DFT results

monoclinic Sr₂ZrTeO₆ [C2/m, No. 12] by DFT (r2SCAN) => energy of formation -2.69 eV per atom
MgGaGeN3 [Cc] by hybrid DFT (HSE06) => energy of formation -0.60 eV per atom